DFT results

Al3Li (Pm-3m, No. 221), chlorine at the aluminum position; r2SCAN meta-GGA; relaxation volume V_rel calculated with a supercell of 216 lattice sites 12.5 Å3; distance from the point-defect atom to the closest lithium atom 2.41 Å; off-centre displacement of the Cl defect atom from its site 0.62 Å; net atomic charge of the Cl defect atom from Bader analysis -1.04 e
IrAl (Pm-3m), S trapped at a vacancy of Al, S next to 6 Ir and 2 Al; r2SCAN meta-GGA (remark: the real crystal is probably full of vacancies, unlike this ideal one; rough, from a coarse k-mesh); relaxation volume ΔV_rel 6.0 Å3